DFT results

Calculations on In₅Al₂P₄As₃ (R3m, #160) (under biaxial strain of +2.4% in the (0001) plane, other dimensions fixed) with PBEsol yield an E(ε) − E(0) of 13.60 meV per atom and an average in-plane normal stress (+ tensile, − compressive) of 3.439 GPa.
Calculations on ZrAuIn (F4̄3m, #216) (under biaxial strain of -2.25% in the (111) plane, other dimensions fixed) with PET-OMat-S (machine-learned potential) yield an E(ε) − E(0) of 18.50 meV per atom and an average in-plane normal stress (+ tensile, − compressive) of -6.140 GPa.
With PET-MAD-S 1.6 (machine-learned potential), we obtain for monoclinic fergusonite LuNbO₄ ((001) biaxial strain, ε = +1%) an E(ε) − E(0) of 1.657 meV per atom and an average in-plane normal stress (+ tensile, − compressive) of 2.166 GPa.
With r²SCAN+rVV10, we obtain for AlB₃N₄ (Cm, #8) (+0.8% [100] uniaxial strain) an E(ε) − E(0) of 0.252 meV per atom and a stress along the uniaxial loading direction (positive for tension) of 1.646 GPa.
Calculations on PbCdSn₂Se₄ (Pmmm, #47) (sheared by +3.38% between the [100] and [010] axes) with AM05 yield an E(ε) − E(0) of 1.275 meV per atom and a shear stress component of 0.492 GPa.
Calculations on ZnN₆ (P2₁/c, #14) ((001) biaxial strain, ε = +1%) with r²SCAN+D3(BJ) yield an E(ε) − E(0) of 0.357 meV per atom and an average in-plane normal stress (+ tensile, − compressive) of 0.442 GPa.
With PET-OMAD-S (machine-learned potential), we obtain for Ag₂CdSiSe₃Te (Cm, #8) ((100) biaxial strain, ε = +3%) an E(ε) − E(0) of 11.51 meV per atom and an average in-plane normal stress (+ tensile, − compressive) of 2.326 GPa.
With SCAN+rVV10, we obtain for Sc₂GeSb₂Te₇ (P3̄m1, #164) ((0001) biaxial strain, ε = +2%) an E(ε) − E(0) of 5.660 meV per atom and an average in-plane normal stress (+ tensile, − compressive) of 1.514 GPa.
With PET-OMAD-S (machine-learned potential), we obtain for Si (C2/m, #12) ((001) biaxial strain, ε = +3%) an E(ε) − E(0) of 16.31 meV per atom and an average in-plane normal stress (+ tensile, − compressive) of 4.090 GPa.
Calculations on YSc₂InN₄ (P4mm, #99) ((001) biaxial strain, ε = +0.75%) with PBEsol yield an E(ε) − E(0) of 1.389 meV per atom and an average in-plane normal stress (+ tensile, − compressive) of 2.528 GPa.
With PBEsol0, we obtain for cubic TiS₂ (Fd3̄m, #227) ((110) biaxial strain, ε = -2.25%) an E(ε) − E(0) of 8.640 meV per atom and an average in-plane normal stress (+ tensile, − compressive) of -3.223 GPa.
Calculations on BAlAs₂ (Pmm2, #25) ((001) biaxial strain, ε = +3%) with PET-OMat-S+D3(BJ) (machine-learned potential) yield an E(ε) − E(0) of 15.96 meV per atom and an average in-plane normal stress (+ tensile, − compressive) of 4.521 GPa.
With MACE-MPA-0 (machine-learned potential), we obtain for Na₂TaBiO₆ (R3, #146) ((101̄0) biaxial strain, ε = -1.6%) an E(ε) − E(0) of 4.815 meV per atom and an average in-plane normal stress (+ tensile, − compressive) of -3.755 GPa.
Calculations on chalcopyrite AgGaS₂ (I4̄2d, #122) (+1.5% [001] uniaxial strain) with r²SCAN+D3(BJ) yield an E(ε) − E(0) of 0.467 meV per atom and a stress along the uniaxial loading direction (positive for tension) of 0.483 GPa.
Calculations on Cs2AuCl (Cmcm) (+1.2% biaxial strain in the (001) plane) with PET-OMat-S+D3(BJ) (machine-learned potential) yield an E(ε) − E(0) of 0.784 meV per atom and an average in-plane normal stress (+ tensile, − compressive) of 0.251 GPa.
With PET-OMat-S (machine-learned potential), we obtain for ordered In₀.₂Al₀.₈Sb₀.₂As₀.₈ (Imm2, #44) (under biaxial strain of +1.5% in the (001) plane, other dimensions fixed) an E(ε) − E(0) of 4.671 meV per atom and an average in-plane normal stress (+ tensile, − compressive) of 1.864 GPa.
With MACE-MPA-0 (machine-learned potential), we obtain for BaSi2 (P4332) (+1% biaxial strain in the (111) plane) an E(ε) − E(0) of 1.696 meV per atom and an average in-plane normal stress (+ tensile, − compressive) of 1.052 GPa.
With MACE-MPA-0 (machine-learned potential), we obtain for Ir2Ni (P-3m1) (+2% uniaxial strain along [11-20]) an E(ε) − E(0) of 7.135 meV per atom and a stress along the uniaxial loading direction (positive for tension) of 8.190 GPa.
With PET-OMAD-S (machine-learned potential), we obtain for MgZr₃N (Pmmm, #47) ((100) biaxial strain, ε = -2.4%) an E(ε) − E(0) of 13.94 meV per atom and an average in-plane normal stress (+ tensile, − compressive) of -5.245 GPa.
With PET-MAD-S 1.6+D3(BJ) (machine-learned potential), we obtain for ordered Mg₀.₄Cd₀.₆S₀.₆Se₀.₄ (R3m, #160) ((0001) biaxial strain, ε = -1.5%) an E(ε) − E(0) of 3.285 meV per atom and an average in-plane normal stress (+ tensile, − compressive) of -1.415 GPa.
Calculations on Sr₃Ca₃GeO₈ (C2/m, #12) (under biaxial strain of +3% in the (001) plane, other dimensions fixed) with r²SCAN+D3(BJ) yield an E(ε) − E(0) of 21.04 meV per atom and an average in-plane normal stress (+ tensile, − compressive) of 6.806 GPa.
With PBEsol, we obtain for Cd3ZnTe4 (Amm2) (+3% uniaxial strain along [100], other dimensions held) an E(ε) − E(0) of 5.878 meV per atom and a stress along the uniaxial loading direction (positive for tension) of 1.889 GPa.
Calculations on BaMgAsBr (P4/nmm, #129) ((110) biaxial strain, ε = +1%) with PET-OMAD-S (machine-learned potential) yield an E(ε) − E(0) of 1.132 meV per atom and an average in-plane normal stress (+ tensile, − compressive) of 0.618 GPa.
With CHGNet 0.3.0 (machine-learned potential), we obtain for SnS2 (Fd-3m) (-2.4% uniaxial strain along [001]) an E(ε) − E(0) of 0.717 meV per atom and a stress along the uniaxial loading direction (positive for tension) of -0.393 GPa.